compound; space group; system; theory; remark; result
rhombohedral Bi₂Se₃; R-3m; Rh_Bi; r²SCAN+rVV10 with HSE06 band edges; this method missed its lab check; only stable charge state 0.00 e
enol tautomer of hexafluoroacetylacetone adsorbed on a bare palladium (111) surface; -; undissociated, 0.95 molecules/nm²; r²SCAN+rVV10; -; "deformation energy of the substrate 0.13 eV; ΔE_def of the adsorbate 1.40 eV; interaction energy of adsorbate and substrate frozen in their adsorbed geometries -3.36 eV; nonlocal dispersion component of E_ads -0.85 eV"
fivefold site of GaF₃(01-12); -; ligand transfer F* + TiCl4 → Cl* + TiFCl3, which hands Cl to a top Ga atom (originally bonded to 5 F), simulation cell with a 2.01 nm² cross-section parallel to the surface; r²SCAN+rVV10; not checked against measurements; energy of the deepest minimum found relative to the separated reactants -2.15 eV
bixbyite O₃Y₂; -; Hf_Y–Oᵢ, charge 0, spin 1/2, on the Y site with 6 O at a mean 2.28 Å, about C1 symmetry, nucleus: Y with 7 O at 2.24 to 2.49 Å, 2.29 Å from the atom with the most spin; PBEsol on HSE06 geometries; "this charge is never the stable one; the isotropic part lacks core polarization"; "⁸⁹Y Fermi contact coupling a_iso 4.11 MHz; Y-89 axial HFCC b (A∥ = a_iso + 2b) -0.74 MHz"
CdTe (F-43m) at a substitutional As doping level of 4.5×10²⁰ cm⁻³ (Te-site dopant fraction x = 3.12%); -; periodically arranged neutral impurities, cell dimensions from r2SCAN+rVV10 for the undoped crystal, no spin-orbit interaction; LAK on r²SCAN geometries; not checked against measurements; "depth of the Fermi level below the VBM 0.113 eV; depth of EF below the CB edge 1.464 eV"
interstitial Re in amorphous Ru₇₀Ta₃₀; -; atom relaxed after insertion at the largest voids, unweighted mean over sites; r²SCAN; "this method missed its lab check; a learned potential made the glass; single hops understate the barrier to diffusion"; minimum single-hop barrier 1.63 eV
AlEt3 adsorbed on bare AlN(10-10); -; undissociated, 1.08 molecules/nm²; rev-vdW-DF2//r²SCAN+rVV10; "not checked against measurements; partly dissociated, with a bond stretched by over 18%; counts from the monomer, though the vapour can be largely dimers; at best metastable, as a reacted form is lower in r2SCAN+rVV10"; adsorption energy E_ads (negative = exothermic) -3.16 eV
Zr_Ru substitutional defect in the outermost plane of the stepped Ru(10-15) facet; -; -; BEEF-vdW on rescaled rev-vdW-DF2 geometries; the same calculation in rev-vdW-DF2 missed its lab check on pure metals; "Zr-for-Ru substitution energy vs. solid zirconium and ruthenium -1.73 eV; energy of segregation from the corresponding site 3.9 Å deep to this site (negative if favorable) -1.06 eV"
fourth transition state in the aqueous oxidation of the Ge-Si bond of Ge(OH)3-SiH3 (a cluster model of SiGe) by H2O2 with F⁻; -; "3 further explicit waters, etchant at 1 mol/L, its parts already together, multistep oxidation; at this point: Si-F breaks"; B3LYP-D4/C-PCM; -; "Ge–Si distance to the leaving group 5.205 Å; imaginary frequency (absolute value) 123 cm^-1"
CH₂OH* → HCHO* + H* on Al/Cu-terminated η2-CuAl(001) (axes b < c < a); -; -; RPBE//rev-vdW-DF2; -; activation energy from the adsorbed reactant 0.73 eV
monoclinic O₂Zr; -; Sc_Zr–v_O, charge +2, spin 1/2, on the O site with 3 Zr at a mean 2.09 Å, about C1 symmetry, nucleus: Zr with 7 O at 2.04 to 2.28 Å, 4.66 Å from the atom with the most spin; r²SCAN on HSE06 geometries; -; "quadrupole interaction constant eQV_zz/h for zirconium-91 -25.0 MHz; atomic spin population (Voronoi partitioning) 0.002 electrons"
reaction Zr(CH3O)(MeCp)2(CH3)* → Zr(CH3O)(MeCp)(CH3)* + (MeCp)* on Al-terminated D023-ZrAl3(110); -; -; RPBE//rev-vdW-DF2; this method puts whole depositions too far uphill; reaction energy with each species adsorbed separately -0.54 eV
bare Ir(111); -; reaction Ru(EtCp)2 → Ru(EtCp)* + EtCp* (dissociative adsorption), 1.02 nm² cell; r²SCAN+rVV10; -; zero-point energy correction to the reaction energy from the separated reactants to the product -0.06 eV
gaseous CdBr2 in the saturated vapor over solid CdBr2; -; layered structure, space group R-3m, 1 formula unit per primitive cell; rev-vdW-DF2; "this method missed its lab check on differences between like compounds; melting and decomposition are ignored; the volume may be wrong, to judge by measurements; this functional's sublimation energies depend on the pseudopotentials"; vapor mole fraction yi at P_sat = 1 Torr 1
wurtzite-phase ZnO (10-10) surface without adsorbates; -; etch step SF4(g) → F (on 2 Zn) + SF3 (on 1 O) (SF4 breaking its S-F bond), computational cell spanning 1.34 nm² in the surface plane; HSE06-D3(BJ)//r²SCAN+rVV10; not checked against measurements; E(product) − E(separated reactants) -1.31 eV
single Mo atom adsorbed on Ti(0001) at a biaxial strain of −1.5%; -; -; transition-state theory on r²SCAN+rVV10 with PBEsol's prefactor; "not checked against measurements; functionals disagree on its spin; only a scale, as the barrier is under 3 kT"; "per-path rate constant for hopping in the lowest-barrier direction at 25 °C 4.8e+11 s⁻¹; per-path rate constant for hopping in the lowest-barrier direction at 100 °C 6.2e+11 s⁻¹; per-path rate constant for hopping in the lowest-barrier direction at 250 °C 8.3e+11 s⁻¹; per-path rate constant for hopping in the lowest-barrier direction at 400 °C 9.8e+11 s⁻¹"